DFT results

PET-OMat-S (machine-learned potential) gives In3B4P6As (space group R3m) a VRH shear modulus G of 43.35 GPa, a polycrystalline Young's modulus (Hill) of 111.3 GPa, an elastic stiffness constant C11 of 125.0 GPa, an elastic stiffness constant C12 of 36.25 GPa, an elastic stiffness constant C13 of 73.64 GPa and an elastic stiffness constant C33 of 206.4 GPa.

MACE-MPA-0 (machine-learned potential) predicts that Sc2AuZn (space group P4/mmm) has a VRH shear modulus G of 37.44 GPa, a polycrystalline Young's modulus (Hill) of 95.88 GPa, a VRH Poisson's ratio of 0.280, a polycrystalline longitudinal sound velocity of 4.022 km/s, a polycrystalline transverse sound velocity of 2.222 km/s and a Debye temperature from elastic constants of 274.9 K.

DFT (PBEsol) predicts that monoclinic LuInO2F2 (space group Pc, no. 7) has a VRH shear modulus G of 46.38 GPa, a polycrystalline Young's modulus (Hill) of 124.8 GPa, a highest Gamma-point phonon wavenumber of the calculated cell of 609.5 1/cm, an excess enthalpy over a mechanical mixture of P21/c InOF and P21/c LuOF of 23.51 meV atom⁻¹, a VRH Poisson's ratio of 0.345 and a polycrystalline longitudinal sound velocity of 5.057 km/s.

PET-MAD-S 1.6 (machine-learned potential) gives monoclinic MgAlSiN3 (space group P2_1, no. 4) a VRH shear modulus G of 116.0 GPa, a polycrystalline Young's modulus (Hill) of 285.6 GPa, a VRH Poisson's ratio of 0.231, a polycrystalline longitudinal sound velocity of 10.21 km/s, a polycrystalline transverse sound velocity of 6.036 km/s and a Debye temperature from elastic constants of 907.6 K.